Simulation summary

According to rev-vdW-DF2, MoCp(CO)(NO) adsorbed on Mo(110) has a shortest molybdenum-molybdenum bond from adsorbate to surface of 2.60 angstrom, a nearest-neighbour C_ads–Mo_surf distance of 2.16 angstrom, a nearest-neighbour O_ads–Mo_surf distance of 2.08 angstrom, a nearest-neighbour N_ads–Mo_surf distance of 2.00 angstrom, a maximum Mo-C bond length within the adsorbate of 2.37 angstrom and a largest C-C bond length inside the adsorbate of 1.43 angstrom.